First-principles data

Calculations on Ta_Ag in AgTaO3 (space group #167) (atomic chemical potentials pinned by the products of host decomposition) with r2SCAN with HSE06 band edges (remark: further charges may be stable) yield a defect formation energy ΔHD,q (q = +3, EF = EV) of -0.79 eV and a defect formation energy ΔHD,q (q = +2, EF = EV) of 2.58 eV.

With r2SCAN with HSE06 band edges, we obtain for Mg_Ga in Sr2GaSbO6 (space group #87) (under the most favorable growth conditions for the defect) a defect formation energy ΔHD,q (q = 0, EF = EV) of 1.04 eV.

With r2SCAN+rVV10 with HSE06 band edges, we obtain for interstitial Ca in CaHAsO4·H2O (space group Pbcn) (in the growth that favours it most) (remark: further charges may be stable) a defect formation energy ΔHD,q (q = +1, EF = EV) of -0.48 eV.

With r2SCAN with HSE06 band edges, we obtain for O_i in Y4Hf3O12 (space group #2) (under the most favorable growth conditions for the defect) a defect formation energy ΔHD,q (q = +2, EF = EV) of 0.79 eV.

With r2SCAN+rVV10 with HSE06 band edges, we obtain for Fe on Ge's site in Ge4SeS3 (space group P-1) (site 2i at 0.38 0.25 0.88, in the growth that favours it most) (remark: further charges may be stable) a defect formation energy ΔHD,q (q = 0, EF = EV) of 0.88 eV, a defect formation energy ΔHD,q (q = -1, EF = EV) of 2.00 eV, a defect formation energy ΔHD,q (q = -2, EF = EV) of 3.43 eV, a defect formation energy ΔHD,q (q = -3, EF = EV) of 4.91 eV and a defect formation energy ΔHD,q (q = -4, EF = EV) of 6.83 eV.

Calculations on Nb on Mo's site in beta-MgMoO4 (space group C2/m) (site 4i at 0.27 0 0.91, in the growth that favours it most) with r2SCAN with HSE06 band edges yield a defect formation energy ΔHD,q (q = +2, EF = EV) of 0.02 eV, a defect formation energy ΔHD,q (q = 0, EF = EV) of 2.12 eV and a defect formation energy ΔHD,q (q = -1, EF = EV) of 4.12 eV.

Calculations on Nb_Te in Na2Te2O5 (space group #15) (8f (0.06, 0.5, 0.18), growth conditions giving the lowest defect formation energy) with r2SCAN with HSE06 band edges yield a defect formation energy ΔHD,q (q = +1, EF = EV) of 0.11 eV, a defect formation energy ΔHD,q (q = 0, EF = EV) of 2.15 eV and a defect formation energy ΔHD,q (q = -1, EF = EV) of 4.54 eV.

With r2SCAN with HSE06 band edges, we obtain for Si on Al's site in AgZnAlF6 (space group P-31c) (in the growth that favours it most) a defect formation energy ΔHD,q (q = +1, EF = EV) of -0.93 eV and a defect formation energy ΔHD,q (q = -1, EF = EV) of 6.81 eV.